DFT results

PBEsol predicts that tetragonal ordered CdS0.25Te0.75 (I-42m) has a B_0 of 45 GPa. PBEsol gives monoclinic Cu2NiSn4 (C2/m) a B_0 of 94 GPa. PET-OMAD-S (machine-learned potential) gives Cs2ZrCl6 (P-3m1) a B_0 of 13 GPa. PBEsol predicts that monoclinic Ba2LaO6Zr (C2/m) has a B_0 of 110 GPa. BEEF-vdW predicts that tetragonal BaNa2S2 (I4/mmm) has a B_0 of 34 GPa. PBEsol gives tetragonal Cu2IrTa (I4/mmm) a B_0 of 238 GPa. MACE-MPA-0 (machine-learned potential) gives NbNi5 (Cmmm) a B_0 of 211 GPa. r²SCAN gives chalcopyrite AgAlSe2 a B_0 of 60 GPa.